Calculated properties

hexagonal Na2MgPb (P63/mmc) (wavelength: 250, thickness: 10) was studied in DFT (PBEsol), where its reflectance at 250 nm equals 68 %, its plasmonic quality −ε1/ε2 at 250 nm equals 1.70, its lightness L* equals 80, its redness a* equals 7, its yellowness b* equals -1 and its chroma C* equals 7.